{"compound": "dried amorphous SiO2, with strained, exposed Si and 1.4 free OH per nm²", "system": "C atom (bonded to O and 2 C) of intact adsorbed acetone, coverage 0.69 per nm²", "method": "r²SCAN ΔSCF on r²SCAN+rVV10 geometries", "remark": "its lab check passed, but had no case like this; one small patch, and a learned potential made the glass; the surface is metastable, as it has a lower form; at best metastable, as a reacted form is lower; less sure, as electrons probably drifted into a level that the hole pulls down", "core-level C 1s binding energy (from the vacuum level of the adsorbate-free surface, calibrated to one measured line) [eV]": 294.81}